First-principles data

Formula & Symmetry & Theory & Remark & Result \\
\hline
CdSbI & No. 11 & rVV10 & doubtful: differences from other cells or methods may come from unequal k-meshes, smearings or other settings; without LO-TO splitting & highest-frequency Γ mode without LO–TO splitting 173 cm^-1 \\
ordered Ge$_{0.5}$Si$_{0.5}$C & No. 160 & DFT (r2SCAN) & - & bulk modulus B 208 GPa \\
LaSb$_{2}$O$_{4}$I & No. 123 & DFT-LDA & - & electron effective mass 0.18 m₀ \\
SiCO2Cl & C2/m & DFT (r2SCAN) & doubtful & electron effective mass 7.57 m₀ \\